Computed values

Bi3SbO7 (space group Cmcm, #63) was studied in a fit to the RPA's screening (on r²SCAN's bands), where its reciprocal screening length equals 1.33 Å⁻¹.

Within a fit to the RPA's screening (on r²SCAN's bands), BaGaAlO4 (space group C2, #5) is found to have a reciprocal screening length of 1.34 Å⁻¹.

cotunnite HfO2 (space group Pnma) was studied in a fit to the RPA's screening (on r²SCAN's bands), where its reciprocal screening length equals 1.58 Å⁻¹.

Within a fit to the RPA's screening (on r²SCAN's bands), delafossite CuScO2 (space group R-3m, #166) is found to have a reciprocal screening length of 1.37 Å⁻¹.

pseudocubic Si3P4 (space group P-43m) was studied in a fit to the RPA's screening (on r²SCAN's bands), where its reciprocal screening length equals 1.29 Å⁻¹.

Within a fit to the RPA's screening (on r²SCAN's bands), MgGeAs2 (space group I-42d, #122) is found to have a reciprocal screening length of 1.14 Å⁻¹.

ScAl3N4 (space group Pmn21) was studied in a fit to the RPA's screening (on r²SCAN's bands), where its reciprocal screening length equals 1.38 Å⁻¹.

Within a fit to the RPA's screening (on r²SCAN's bands), Sr6N3I2Br (space group P-3m1) is found to have a reciprocal screening length of 1.24 Å⁻¹.

Hf3GeO8 (space group I-42m, #121) was studied in a fit to the RPA's screening (on r²SCAN's bands), where its reciprocal screening length equals 1.51 Å⁻¹.

CdAl4As4Se (space group R3m) was studied in a fit to the RPA's screening (on r²SCAN's bands), where its reciprocal screening length equals 1.17 Å⁻¹.

PbGa2O4 (space group Ama2, #40) was studied in a fit to the RPA's screening (on r²SCAN's bands), where its reciprocal screening length equals 1.30 Å⁻¹.

2H-GaAs was studied in a fit to the RPA's screening (on r²SCAN's bands), where its reciprocal screening length equals 1.21 Å⁻¹.